First-principles data

Task: estimate the r²SCAN result for the titanium niobium nitride Ti4NbN4 [#87].
Answer: average volume per atom 10.7 Å³/atom

Q: What does PBEsol give for the barium iridium oxide Ba3IrO6 [#225]?
A: The average volume per atom is 16.7 Å³/atom.

Task: estimate the LAK result for In2B2Al3As7 [R3m] (-3% biaxial strain in the (0001) plane).
Answer: average volume per atom 21.6 Å³/atom

Task: estimate the MACE-MPA-0 (machine-learned potential) result for the iron tin silicide Fe6SnSi [#123] (+1.2% [110] uniaxial strain).
Answer: average volume per atom 12.5 Å³/atom

Task: estimate the SCAN result for TiNiCo2 intermetallic [#123] (remark: doubtful: it relaxed to a cell whose proportions differ from the given one's by over 8%).
Answer: average volume per atom 11.5 Å³/atom

Task: estimate the MACE-MPA-0 (machine-learned potential) result for W2Si3C5 [#44] (+1.5% [010] uniaxial strain).
Answer: average volume per atom 11.6 Å³/atom

Q: What does r²SCAN+rVV10 give for Nb8Re intermetallic [#139] (pressurized to 8 GPa)?
A: The average volume per atom is 16.8 Å³/atom.

Task: estimate the MACE-MPA-0 (machine-learned potential) result for SnHgSeTe [#119].
Answer: average volume per atom 28.5 Å³/atom

Q: What does HSE06 give for Sr2Cu2MgO2Se2 [#139] (pressurized to 4 GPa)?
A: The average volume per atom is 16.1 Å³/atom.

Q: What does SevenNet-l3i5 (machine-learned potential) give for Ti4BC [#74] (pressurized to 4 GPa)?
A: The average volume per atom is 13.3 Å³/atom.

Task: estimate the PBEsol result for MoIrCu2Al2 intermetallic [#42].
Answer: average volume per atom 13.7 Å³/atom

Q: What does r²SCAN give for Cd2SnS2Te [#156]?
A: The average volume per atom is 24.2 Å³/atom.

Task: estimate the PET-OMAD-S (machine-learned potential) result for the barium yttrium oxide Ba3Y4O9 [#146].
Answer: average volume per atom 16.7 Å³/atom

Task: estimate the r²SCAN result for PtPd2Au intermetallic [#123] (biaxially strained by +3% in the (001) plane).
Answer: average volume per atom 15.8 Å³/atom

Q: What does HSE06+D3 give for C4H12Si [#62] (pressurized to 8 GPa)?
A: The average volume per atom is 6.5 Å³/atom.

Q: What does TPSS give for In2AlBP4 [#38]?
A: The average volume per atom is 20.7 Å³/atom.

Task: estimate the LDA result for PuIn3 intermetallic [#221] (remark: not the ground state).
Answer: average volume per atom 23.1 Å³/atom

Task: estimate the BEEF-vdW result for Sr6ZnAl intermetallic [#65].
Answer: average volume per atom 42.7 Å³/atom

Q: What does PET-OMat-S (machine-learned potential) give for FeAl2 intermetallic [#70]?
A: The average volume per atom is 12.8 Å³/atom.

Task: estimate the r²SCAN result for Pd6AuCu2Sn3 intermetallic [#47] (biaxially strained by -2.25% in the (010) plane).
Answer: average volume per atom 15.6 Å³/atom

Task: estimate the r²SCAN+D3(BJ) result for Sn4S4SeTe3 [#156].
Answer: average volume per atom 26.8 Å³/atom

Task: estimate the PBEsol result for σ-Ta2Al.
Answer: average volume per atom 16.7 Å³/atom

Task: estimate the PET-OMat-S (machine-learned potential) result for MnFeCoNi intermetallic [#160] (biaxially strained by +3% in the (0001) plane).
Answer: average volume per atom 11.3 Å³/atom

Task: estimate the r²SCAN result for La4Y4SnGe3O2 [#38].
Answer: average volume per atom 25.1 Å³/atom